Simulation summary

With r2SCAN meta-GGA, we obtain for orthorhombic ScWCo (Imma) a DOS within ~0.2 eV of E$_F$ of 0.619 states/eV per atom. Calculations on MnCo2Ni9 (P4/mmm) with GGA-PBEsol yield a DOS within ~0.4 eV of E$_F$ of 1.244 states/eV per atom, a near-E$_F$ spin polarization of -55.66 %, a Hill shear modulus of 108.9 GPa, a Young's modulus E in the Hill approximation of 280.7 GPa, a single-crystal elastic constant C11 of 309.7 GPa and a single-crystal elastic constant C12 of 176.6 GPa. With HSE06+D3(BJ), we obtain for orthorhombic BiInS$_3$ (Cmc2$_1$) (remark: doubtful: it includes the strain energy of another functional's geometry) an E$_{form}$ of -0.59 eV per atom. Calculations on Cd3HgS2Te2 (R3m) with Stillinger-Weber (force field) yield a compression modulus of 48 GPa.